{"formula": "gas-phase dissociative electron attachment e⁻ + Zr(OMe)4(NHMe2) → Zr(OMe)4⁻ + HNMe2", "xc": "ωB97M-V//ωB97X-D3(BJ)", "remark": "not checked against measurements", "thermochemical threshold at 0 K [eV]": 1.25}
{"formula": "the gas-phase ion-pair formation e⁻ + ZrCl2(NMe2) → ZrCl2⁻ + NMe2⁺ (rearranged) + e⁻", "xc": "PBE0-D3(BJ)//ωB97X-D3(BJ)", "remark": "not checked against measurements", "thermochemical threshold at 0 K [eV]": 8.64}
{"formula": "gas-phase ion-pair formation e⁻ + Cu(NMe2)2 → Cu(NMe2)⁻ + NMe2⁺ (rearranged) + e⁻", "xc": "ωB97M-V//ωB97X-D3(BJ)", "remark": "not checked against measurements", "thermochemical threshold at 0 K [eV]": 7.41}
{"formula": "gas-phase dissociative ionization e⁻ + LaCl3(PMe3) → LaCl2(PMe3) + Cl⁺ + 2 e⁻", "xc": "PBE0-D3(BJ)//ωB97X-D3(BJ)", "remark": "not checked against measurements", "thermochemical threshold at 0 K [eV]": 18.52}
{"formula": "gas-phase dissociative ionization e⁻ + Si(NMe2)3 → Si(NMe2)2 + NMe2⁺ (rearranged) + 2 e⁻", "xc": "B2GP-PLYP-D3(BJ)//ωB97X-D3(BJ)", "remark": "not checked against measurements", "thermochemical threshold at 0 K [eV]": 7.76}
{"formula": "gas-phase ion-pair formation e⁻ + W(O)Et4 → WEt4⁺ (rearranged) + O⁻ + e⁻", "xc": "ωB97M-V//ωB97X-D3(BJ)", "remark": "not checked against measurements", "thermochemical threshold at 0 K [eV]": 10.98}
{"formula": "gas-phase DI channel e⁻ + TeCl(NiPr2) → 2e⁻ + Te(NiPr2)⁺ + Cl", "xc": "r²SCAN-D4//ωB97X-D3(BJ)", "remark": "not checked against measurements; a ground state's spin is unsure", "thermochemical threshold at 0 K [eV]": 9.77}
{"formula": "gas-phase ion-pair formation e⁻ + MeSH → SMe⁺ (rearranged) + H⁻ + e⁻", "case": "parent molecule: methanethiol", "xc": "ωB97M-V//ωB97X-D3(BJ)", "remark": "not checked against measurements", "thermochemical threshold at 0 K [eV]": 10.76}